Task: estimate the PBE result for HgZnSSe (space group R3m).
Answer: calculated smallest direct gap 0.154 eV

Task: estimate the PBE+U result for TbFe3B4O12 (space group C2).
Answer: energy of formation -2.59 eV per atom

Task: estimate the PBE0 result for tetragonal Ti<sub>3</sub>SrBa<sub>2</sub>O<sub>9</sub> (space group P4/mmm, no. 123).
Answer: calculated band gap 3.88 eV

Q: What does PBEsol+SOC give for tetragonal titanium dioxide (space group P4<sub>2</sub>/nmc, no. 137)?
A: The calculated smallest direct gap is 2.458 eV.
Measurements on TiO2 (anatase, I41/amd) find a smallest direct gap of 3.5 eV.

Q: What does PBE give for orthorhombic zinc metasilicate (space group Ibam, no. 72) (-0.75% biaxial strain in the (001) plane)?
A: The calculated smallest direct gap is 3.550 eV.

Task: estimate the PBEsol result for tetragonal Ti<sub>2</sub>ZrHfO<sub>8</sub> (space group P-4m2, no. 115).
Answer: lattice constant a 3.475 Å, lattice constant c 10.26 Å, density 6.615 g/cm³ and mean distance to the nearest neighbour 1.981 Å

Task: estimate the rev-vdW-DF2 result for TlSe-type GaInTe<sub>2</sub>.
Answer: energy relative to the P3m1 structure -2.05 meV/atom

Task: estimate the PBEsol result for tetragonal Al<sub>5</sub>As<sub>2</sub>Sb<sub>3</sub> (space group I-4m2, no. 119).
Answer: calculated smallest direct gap 0.715 eV

Task: estimate the SevenNet-l3i5 (machine-learned potential) result for tetragonal IrLaNaO<sub>4</sub> (space group I4mm, no. 107).
Answer: lowest optical phonon at the zone centre (negative if imaginary) 54.00 cm⁻¹

Q: What does PET-OMat-S (machine-learned potential) give for monoclinic Ge<sub>3</sub>Si (space group Cm, no. 8)?
A: The energy of formation is 0.01 eV per atom.

Task: estimate the PBE+D3 result for Cs2FCl (space group R-3m) (+2.4% biaxial strain in the (0001) plane).
Answer: volume 36.9 Å³ per atom

Task: estimate the PET-OMat-S (machine-learned potential) result for rhombohedral Al<sub>2</sub>PAs (space group R3m, no. 160).
Answer: transverse speed of sound in a polycrystal 3.780 km/s and elastic Debye temperature 445.1 K

Q: What does PBEsol give for monoclinic Ga2S3 (space group Cc)?
A: The mean electron mass is 0.23 electron masses.

Q: What does LDA give for CoAl2 (space group P-3m1)?
A: The net moment is 0.07 μB per atom.

Task: estimate the LAK result for trigonal ZnCdSeTe (space group P3m1, no. 156) (+2.25% biaxial strain in the (11-20) plane, other dimensions held).
Answer: calculated smallest direct gap 1.155 eV

Q: What does PBEsol give for tetragonal BST50 (space group P4mm, no. 99) (-2% biaxial strain in the (110) plane)?
A: The lattice constant a is 3.914 Å, the lattice constant c is 7.785 Å, the density is 5.805 g/cm³, the mean distance to the nearest neighbour is 2.097 Å, the shortest distance from O to its first shell of neighbours is 1.908 Å and the longest distance from O to its first shell of neighbours is 1.980 Å.

Q: What does LDA (VWN) give for hexagonal germanium monosulfide (space group P6<sub>3</sub>mc, no. 186) (remark: doubtful: it includes the strain energy of another functional's geometry)?
A: The energy relative to the Cmcm structure is 179.6 meV/atom.

Q: What does GFN1-xTB (tight binding) give for GeSi2 (space group P-3m1) (+1% biaxial strain in the (0001) plane)?
A: The volume is 23.0 Å³ per atom.

Task: estimate the PBEsol result for tetragonal Mg<sub>2</sub>SSe (space group P-4m2, no. 115) (+3.6% biaxial strain in the (001) plane, other dimensions held).
Answer: calculated smallest direct gap 2.378 eV

Q: What does MACE-MPA-0 (machine-learned potential) give for tetragonal TiZr<sub>2</sub>Ba<sub>3</sub>O<sub>9</sub> (space group P4/mmm, no. 123) (+1% uniaxial strain along [110])?
A: The energy relative to the unstrained cell is 1.014 meV/atom and the uniaxial stress, positive in tension is 2.209 GPa.

Q: What does PET-OMat-S (machine-learned potential) give for tetragonal AlGa<sub>2</sub>Sb<sub>3</sub> (space group I-4m2, no. 119)?
A: The elastic constant C44 is 37.73 GPa, the Poisson's ratio (Hill average) is 0.239, the Vickers hardness (empirical estimate) is 4.504 GPa, the longitudinal speed of sound in a polycrystal is 4.218 km/s, the transverse speed of sound in a polycrystal is 2.470 km/s and the elastic Debye temperature is 262.1 K.

Task: estimate the EAM (force field) result for rhombohedral Ni<sub>2</sub>CoPt (space group R3m, no. 160).
Answer: volume 11.9 Å³ per atom

Task: estimate the PBE result for tetragonal Na<sub>6</sub>O<sub>2</sub>BrI (space group P4/mmm, no. 123) (+1% biaxial strain in the (100) plane).
Answer: mean electron mass 0.29 electron masses

Q: What does PBEsol give for GeSi3O8 (space group C2)?
A: The mean electron mass is 0.62 electron masses.

Task: estimate the HSEsol result for HfZr3O8 (space group C2/m).
Answer: calculated band gap 5.19 eV

Task: estimate the MACE-MPA-0 (machine-learned potential) result for Ta2WGe6 (space group C222) (-1.5% uniaxial strain along [100]).
Answer: volume 15.7 Å³ per atom

Task: estimate the PBEsol0 result for WMoTe4 (space group P-6m2).
Answer: calculated smallest direct gap 2.101 eV

Q: What does GFN1-xTB (tight binding) give for rhombohedral SiGe (space group R-3m, no. 166) (-0.5% biaxial strain in the (11-20) plane)?
A: The volume is 23.0 Å³ per atom.

Task: estimate the PBEsol result for chalcopyrite copper aluminum diselenide (+1.5% biaxial strain in the (001) plane).
Answer: lattice constant a 5.645 Å, lattice constant c 10.83 Å, density 4.784 g/cm³, mean distance to the nearest neighbour 2.409 Å, shortest distance from Cu to its first shell of neighbours 2.406 Å and longest distance from Cu to its first shell of neighbours 2.406 Å
Experiment gives unstrained CuAlSe2 (chalcopyrite, I-42d) a = 5.6, c = 10.91 Å and a density of 4.7 g/cm³.

Q: What does PBE give for antiperovskite Na<sub>3</sub>OCl (on the lattice of Na3OBr)?
A: The mean electron mass is 0.36 electron masses.

Task: estimate the revPBE result for GeScInSe₄ (space group I4̄m2) ((001) biaxial strain, ε = +1%).
Answer: volume 26.6 Å³ per atom

Task: estimate the PBEsol result for tetragonal CdAu<sub>6</sub>Li (space group P4/mmm, no. 123).
Answer: volume 16.7 Å³ per atom